First-principles data

| Crystal | Space group | System | Functional | Remark | Result |
|---|---|---|---|---|---|
| In4Al2B2Sb5As3 | Imm2 | - | PBEsol+D3(BJ) | doubtful: it includes the strain energy of another functional's geometry | formation energy from the elements 0.23 eV/atom |
| W5Ag | Cmmm | (100) facet, slab thickness = 9.1 Å | r2SCAN+SOC | - | computed band gap 0.00 eV |
| Ti4MnIr | P4/mmm | - | HSE03 | - | computed band gap 0.00 eV |
| Sr2PdGa10 | I4/mmm | (101) facet, slab thickness = 8.6 Å | SG4 | - | vacuum work function 3.86 eV |